Calculated properties

Compound  Symmetry  Case  Functional  Remark  Result
Ba2La3Pd9P7  P-6  (20-21) surface  r2SCAN+rVV10  -  γ_surf 1.12 J m⁻²
CuGe6Te7  R-3  -  r2SCAN+rVV10  -  exfoliation energy per unit area 34.6 meV/Å^2; non-dispersion part of the exfoliation energy 21.1 meV/Å^2
Mo7Se8  P31  -  r2SCAN meta-GGA  -  calculated energy gap 0.00 eV
strontium protactinium hafnium nitride (Sr₂Pa₃Hf₅N₁₀)  C2/m, no. 12  -  r2SCAN meta-GGA  -  modulus of rigidity 138 GPa; Young's modulus (Y) 340 GPa
magnesium vanadium oxide (MgV₃O₈)  P2₁/c, no. 14  -  r2SCAN+U  the magnetic order is undecided  maximum local moment m_max 0.70 μ_B; Js 0.08 T; E(lowest non-FM order) − E(FM) 0.0 meV per magnetic atom
Li3Ag2AuGa6O12  P-31m  -  r2SCAN meta-GGA  -  formation energy per atom -1.79 eV per atom
Ac₃AsS₂  I4/mmm, no. 139  -  r2SCAN meta-GGA  -  volume per atom 30.1 Å3/atom
intermetallic CoRh₂Zn  Fm3̄m, no. 225  -  r2SCAN meta-GGA  -  formation energy per atom -0.21 eV per atom
K2CuP  Cmcm  (100) surface  r2SCAN+rVV10  -  ionisation energy I at the semilocal level 1.56 eV; electron affinity χ from a semilocal functional 0.26 eV
magnesium thallium arsenide (MgTlAs)  P4/nmm, no. 129  neutral Mg monovacancy (V_Mg), Mg-rich  r2SCAN meta-GGA  -  E_form 2.14 eV
zinc beryllium selenide (ZnBeSe₂)  Pmc2₁, no. 26  -  r2SCAN+rVV10  -  magnetization M 0.00 μB per atom
Mg26O25  R-3  -  r2SCAN meta-GGA  -  elongation ratio of the Wulff shape 1; degree of flatness of the equilibrium particle shape 1; relative area of the most exposed facet family in the Wulff construction 100 %; ⟨γ⟩_Wulff 1.04 J m⁻²; nanoparticle formation energy (size 5 nm) -2.794 eV per atom; ECS sphericity 0.81
HfTi3N2  Amm2  (010) surface  r2SCAN+rVV10  -  work function Φ 3.70 eV
intermetallic Li₄SrMg₄  I4/mmm, no. 139  (100)-oriented surface  r2SCAN meta-GGA  -  γ_surf 0.45 J m⁻²
bismuth niobium oxide (Bi₃NbO₇)  C222₁, no. 20  -  derived from HSE06, and from the study of self-trapping (r2SCAN, with the carrier's self-interaction removed), with any spin-orbit correction  -  calculated bandgap with any SOC correction, minus the depth of the electron polaron level 2.36 eV
copper molybdenum oxide (CuMoO₄)  Cmcm, no. 63  -  r2SCAN meta-GGA  -  modulus of rigidity 35 GPa; Young's modulus (Y) 92 GPa